AlMg2SbTe2 (space group Imm2) | r2SCAN+rVV10 | ρ: 3.92 g/cc | signed distance to the hull of all other phases (positive above): 71 meV per atom | cohesion energy: 3.22 eV atom⁻¹
LaGe3 (space group R-3m) | r²SCAN | ρ: 6.75 g/cc | signed distance to the hull of all other phases (positive above): 101 meV per atom | cohesion energy: 4.36 eV atom⁻¹ | N(E_F): 0.43 per eV per atom
SnK2I4 (space group C2/m) | r2SCAN+rVV10 | ρ: 3.57 g/cc | signed distance to the hull of all other phases (positive above): 35 meV per atom | cohesion energy: 2.75 eV atom⁻¹
alpha-GeSe (space group Pnma) | r2SCAN+rVV10 | ρ: 5.32 g/cc | signed distance to the hull of all other phases (positive above): 29 meV per atom | cohesion energy: 3.59 eV atom⁻¹ [lab value: density = 5.6 g/cm³ (orthorhombic, 298 K), cohesive energy = 642 kJ/mol (heats of formation)]